Simulation summary

r2SCAN run on scheelite-type BaWO4 in I41/a finished: formation energy = -2.88 eV/atom [observed: formation enthalpy = -2.91 eV/atom (298 K)]
r2SCAN run on sodium copper oxide (Na2CuO2) in #71 finished: formation energy = -1.22 eV/atom
r2SCAN run on MnSc2O4 in Imma finished: formation energy = -3.21 eV/atom
r2SCAN run on intermetallic Ca2In in #62 finished: formation energy = -0.47 eV/atom
r2SCAN run on gadolinium telluride (Gd3Te4) in #220 finished: formation energy = -1.56 eV/atom
r2SCAN+rVV10 run on ordered Bi2Te2.5S0.5 in #12 finished: formation energy = -0.29 eV/atom
r2SCAN+U run on Ca8CoMn8Si7O32 in #8 finished: formation energy = -2.87 eV/atom
r2SCAN run on manganese iron germanide (MnFe4Ge) in #65 finished: formation energy = 0.01 eV/atom
r2SCAN+rVV10 run on intermetallic Li2NdZn4 in #139 finished: formation energy = -0.28 eV/atom
HSE06+D3 run on lead bismuth telluride (PbBi2Te4) in #166 finished: formation energy = -0.31 eV/atom [observed: formation enthalpy = -150 kJ/mol]
r2SCAN run on titanium nickel silicide (Ti3NiSi3) in #12 finished: formation energy = -0.80 eV/atom
r2SCANh run on Sr3Zr4V(AsO4)8 in #5 finished: formation energy = -2.31 eV/atom